{"formula": "Cs3AlF6", "sg": "I4/m", "xc": "PET-MAD-S 1.6 (machine-learned potential)", "remark": "without LO-TO splitting", "highest phonon wavenumber at q = 0 (without LO–TO splitting) [cm-1]": 552}
{"formula": "Na2PtC6N6", "sg": "P-31m", "case": "under biaxial strain of +1% in the (0001) plane", "xc": "mTASK", "remark": "doubtful", "effective mass of electrons [m_0]": 4.79}
{"formula": "VPd5Te", "sg": "P4/mmm", "case": "-0.75% uniaxial deformation along [001]", "xc": "PBEsol+DMFT", "highest long-lived on-site d-electron moment in the paramagnetic (PM) phase [μB]": 2.175, "largest instantaneous d-shell magnetic moment [μB]": 2.664}
{"formula": "Fe4CoPt3", "sg": "P4/mmm", "case": "lattice fixed to that of Fe4CoNi3", "xc": "r2SCAN", "DOS within ~0.2 eV of EF [states/eV per atom]": 0.620, "degree of spin polarisation around EF [%]": -54.75, "highest spin moment of any atom [μB]": 2.947}